Calculated properties

formula & space group & system & functional & remark & result \\
\hline
product complex of the gas-phase silylation Pt(CH3)2(cod) + Si2Cl6 → Pt(SiCl3)(CH3)(cod) + SiCl3CH3 & - & singlet; cod: 1,5-cyclooctadiene & PW6B95-D3(BJ)//ωB97X-D3(BJ) & not checked against measurements & enthalpy relative to the separated reactants at 298 K -184.8 kJ/mol \\
hydroxylated m-HfO2(-111) surface with 2.3 nm⁻² terminal and 2.3 nm⁻² bridging OH & - & reaction O-H* + O-InMe2* → (O)2InMe* + CH4 (later ligand exchange; following O-H* + InMe3 → O-InMe2* + CH4; the grafted In is bonded to one O and one OH of the surface), A_cell = 1.31 nm² & r2SCAN+rVV10 & - & TS bond length of the new H-C bond 1.42 Å; TS bond length of the scissile O-H bond 1.25 Å; TS bond length of the scissile In-C bond 2.46 Å; lower bound on the magnitude of the TS imaginary frequency 1391 cm-1 \\
wurtzite ZnO & P63mc & Rh on Zn's site, charge +1, spin 1, about C3v symmetry & PBEsol on HSE06 geometries & - & spin population summed over all O atoms 0.62 electrons; spin population summed over all Rh atoms 1.28 electrons; spin population summed over all Zn atoms 0.10 electrons \\
O vacancy with added 2 F near the interface of SiO2 on Si0.75Ge0.25(001) strained to Si & - & in the amorphous SiO2, 0.4 Å away from interface 1 & HISS & one site in one model; shallow levels aren't counted & charge state with the lowest formation energy at every Fermi level in the Si0.75Ge0.25 gap 0.00 e \\